Simulation summary

Calculations on the SrCa2LaAu4 (0001) surface in R-3m (terminated by a half layer of Au, with Sr beneath and, on the other side, terminated by a half layer of Au, with Ca beneath) with DFT (r2SCAN) yield a mean E_surf of 0.70 J/m2 and an azimuthally averaged mean surface stress (tensile > 0) of 0.9 N/m.